formula & symmetry & case & theory & result \\
\hline
AuCo$_{3}$O$_{6}$ & #10 & - & r2SCAN+U & calculated bandgap energy 1.42 eV \\
H$_{3}$IrSc & #127 & - & r2SCAN meta-GGA & total releasable H$_{2}$ content by weight 1.26 % \\
ZnNi2ZrO5 & C2 & - & r2SCAN+U & average volume per atom 11.0 Å³/atom \\
Ca$_{4}$O$_{12}$ScV$_{3}$ & #206 & - & r2SCAN meta-GGA & largest local moment 0.48 Bohr magnetons; J$_{s}$ 0.09 T; abs((N_↑ − N_↓)/(N_↑ + N_↓)) at E$_{F}$ 100 %; min(E$_{non}$-FM) − E$_{FM}$ 8 meV per magnetic atom \\
Cu$_{2}$S$_{2}$V & #194 & - & r2SCAN+rVV10 & formation energy -0.45 eV/atom \\
C$_{2}$Co$_{3}$Cr$_{6}$NiSi$_{2}$ & #166 & - & r2SCAN meta-GGA & magnetization M 0.00 μB per atom \\
Ba2SrFeN3 & C2/m & - & r2SCAN meta-GGA & formation energy -0.57 eV/atom \\
ordered Cd$_{0.5}$Zn$_{0.5}$S & #31 & (010) surface & r2SCAN meta-GGA & E$_{surf}$ 0.51 J m⁻² \\